We ran DFT-r2SCAN on Re_Al in Al7InN8 (Cm, monoclinic) (an ordered alloy, on the 4b site with 4 N neighbours at a mean 1.90 Å) and found that its d_NN(Re–N) at q = +1 is 1.95 angstrom, its magnitude of the Re displacement from its lattice site for defect charge +1 is 0.23 angstrom, its d_NN(Re–N) at q = 0 is 2.02 angstrom, its magnitude of the Re displacement from its lattice site for defect charge 0 is 0.34 angstrom, its d_NN(Re–N) at q = -1 is 2.10 angstrom and its magnitude of the Re displacement from its lattice site for defect charge -1 is 0.24 angstrom.